Simulation summary

CoGa3 (P42/mnm) by r2SCAN meta-GGA => magnetization M 0.00 μB per atom
PbO2 (0001) (P-3m1) by r2SCAN meta-GGA => ionization potential 8.32 eV
Ba5SiB2N6 (Imm2) by r2SCAN+rVV10 => enthalpy of formation -1.12 eV atom⁻¹
ZnSnP2 (Cm), neutral Zn vacancy (V_Zn), Zn-rich regime by r2SCAN meta-GGA => defect formation enthalpy ΔHf 3.20 eV
alpha-Bi2O3 (P21/c) by HSE06 hybrid DFT => calculated band-gap energy 3.37 eV; vs measured: band gap = 2.8 eV (approximate)
LiCd2AlTe4 (I-42m) by HSE06 hybrid DFT => enthalpy of formation -0.73 eV atom⁻¹
Ba3AgTeO6Cl (P21/m), (001) surface by r2SCAN meta-GGA => surface energy γ 0.12 J m⁻²
ReGe2 (C2/m) by DFT-LDA => enthalpy of formation -0.05 eV atom⁻¹; vs measured: ReGe2 (phase not stated): formation enthalpy = -8.37 kJ/mol (vapor-tension measurements)
Ba3Si (Cmcm) by r2SCAN+rVV10 => theoretical density 4.02 g/cm3, energy relative to competing phases 52 meV atom⁻¹, cohesive energy 3.18 eV atom⁻¹
BaPtSb (P-6m2) by r2SCAN+rVV10 => enthalpy of formation -1.07 eV atom⁻¹
NbSCl (P63mc) by HSE06+D3 => enthalpy of formation -1.39 eV atom⁻¹
RuIrCu2 (P-3m1) by r2SCAN meta-GGA => theoretical density 13.46 g/cm3, energy relative to competing phases 126 meV atom⁻¹, cohesive energy 5.19 eV atom⁻¹, DOS at EF 0.67 per eV per atom
Dy15AsO24 (P1) by r2SCAN meta-GGA => depth of the in-gap state of the self-trapped hole 2.31 eV, self-trapping energy EST of a hole 0.97 eV
ErBeAl (P63mc) by a learned potential, on a structure that the potential relaxed and DFT didn't => MLIP-relaxed volume (no DFT relaxation) 18.17 Å³ per atom, energy of formation ΔEf from a machine-learned interatomic potential at the geometry optimized with that potential rather than DFT -0.308 eV atom⁻¹, energy relative to competing phases from a machine-learning potential, on a geometry optimized with the potential but not with DFT 55 meV atom⁻¹
Al2WN4 (I-4) by r2SCAN+rVV10 => enthalpy of formation -0.95 eV atom⁻¹
Ga2Ge2O7 (P-1), interstitial H (H_i) by the study of a defect (r2SCAN, against HSE06's band edges) => formation energy of the defect with the Fermi level at mid-gap, under growth conditions that favour it 0.00 eV